Computed values

Zn₃Ba₃N₄ [P4/mmm, no. 123] by r2SCAN => ΔEf -0.4 eV/atom
Ta₅TmLi [P6₃/mmc, no. 194] by r2SCAN => ΔEf 0.3 eV/atom
ReTiAlO₆ [Cmmm, no. 65] by r2SCAN+U => ΔEf -2.7 eV/atom
MnCs₂Br₄ [P4₂/nnm, no. 134] by r2SCAN => ΔEf -1.7 eV/atom
ZrC₂N₄ [Pca2₁, no. 29] by r2SCAN+rVV10 => ΔEf -0.6 eV/atom
HfCaO [Cm, no. 8] by r2SCAN => ΔEf -2.1 eV/atom
BaYCuO3 [Pbcm] by r2SCAN => ΔEf -2.7 eV/atom
TiInO₃ [P2/m, no. 10] by r2SCAN+U => ΔEf -2.5 eV/atom
Ni₃Mn₂Si₃ [Im3̄m, no. 229] by r2SCAN => ΔEf -0.3 eV/atom
Hf₂MnCaSe₆ [C2/m, no. 12] by r2SCAN => ΔEf -1.6 eV/atom
ZnCr₂Ge [F4̄3m, no. 216] by r2SCAN => ΔEf 0.2 eV/atom
MoMgO [Ima2, no. 46] by r2SCAN => ΔEf -1.1 eV/atom